First-principles data

PET-MAD-S 1.6+D3(BJ) (machine-learned potential) gives LaSrAsSe (space group P2_1/m, No. 11) a V/N of 29.9 A^3/atom. r2SCAN predicts that Ir3Al3Ti2 (space group R-3m, No. 166) has a mass density of 10.58 g/cm^3, an average distance from each atom to its closest neighbor of 2.619 Å, a lattice parameter a of 5.566 Å, a cell length c of 26.45 Å and a ⟨d⟩ from the Ir site to its 12 NNs of 2.733 Å. PET-OMat-S (machine-learned potential) gives Ni5PtSi6 (space group Pmm2, No. 25) (remark: doubtful) a lowest ω_opt(Γ) (< 0 if imaginary) of 71.25 cm^-1. LDA gives TiSnF6 (space group Fm-3m, No. 225) an E_form of -3.23 eV/atom.